Compound & Space group & Case & Functional & Remark & Result \\
\hline
K2AgCuTe2 & P-6m2 & - & AM05 & without LO-TO splitting & top zone-centre optical mode 192 cm-1 \\
tetragonal AlAu$_2$Ti & P4/mmm, tetragonal & - & LDA (VWN) & - & electronic density of states near the Fermi level (within about 0.2 eV) 0.899 states/eV per atom; mean magnitude of the group velocity on the Fermi surface 3.977 10⁵ m/s; largest on-site spin moment 0.000 μ_B \\
orthorhombic Au$_2$V & Immm, orthorhombic & - & DFT-HSE06 & not the ground state; doubtful: it relaxed to a cell whose proportions differ from the given one's by over 8% & calculated band-gap energy 0.00 eV \\
ScTiPbN & P-6m2 & - & DFT-HSE06 & - & electronic density of states near the Fermi level (within about 0.4 eV) 0.418 states/eV per atom \\
tetragonal RuAg & P4/mmm, tetragonal & - & PBEsol+DMFT & - & largest local d moment surviving at long times in the paramagnet 0.441 μ_B; largest equal-time local magnetic moment of any d shell 1.641 μ_B; quasiparticle mass renormalization 1.439 \\
cubic Pt$_7$Co & Fm$\bar{3}$m, cubic & +1% (001) biaxial strain & MEAM (force field) & - & cell volume per atom 14.8 A^3/atom \\
orthorhombic Pb$_4$Pd$_4$La$_3$ & Immm, orthorhombic & - & DFT-PBEsol & without LO-TO splitting & top zone-centre optical mode 175 cm-1 \\
tetragonal Sc$_2$MgSe$_4$ & P$\bar{4}$2m, tetragonal & - & MS-B86bl & - & formation energy per atom -1.39 eV per atom \\
rhombohedral COS & R3m, rhombohedral & - & r2SCAN+D3(BJ) & - & calculated lowest direct band-gap energy E$_{dir}$ 5.252 eV \\
monoclinic C$_8$H$_4$F$_2$O$_2$ & C2/c, monoclinic & - & SevenNet-0+D3(BJ) (machine-learned potential) & doubtful: it relaxed to a cell whose proportions differ from the given one's by over 8% & cell volume per atom 11.8 A^3/atom \\
layered perovskite Nb$_2$Sr$_2$O$_7$ & Cmc2$_1$, orthorhombic & -3% (001) biaxial strain & DFT-r2SCAN & - & strain-induced change in total energy 15.33 meV/atom; mean in-plane stress (negative in compression) -5.559 GPa \\
orthorhombic ZnNi$_2$Y$_2$ & Immm, orthorhombic & shear strain of +0.75% between the [100] and [010] directions & SCAN+rVV10 & - & electronic density of states near the Fermi level (within about 0.2 eV) 0.622 states/eV per atom \\